- Nb₂Ir₂In in P4/mbm: MACE-MPA-0 (machine-learned potential) C44 77.92 GPa, ν_VRH 0.360